BiO6RhW in P3 / DFT (r2SCAN) / E_form -1.63 eV per atom
NaPd4Si4Sr in Cmmm / DFT (r2SCAN) / net magnetization 0.00 μB per atom
CuF4Sr in Pnma / r2SCAN+rVV10 / E_form -3.04 eV per atom
As2BFe2Mn2 in I4/m / DFT (r2SCAN) / calculated Eg 0.00 eV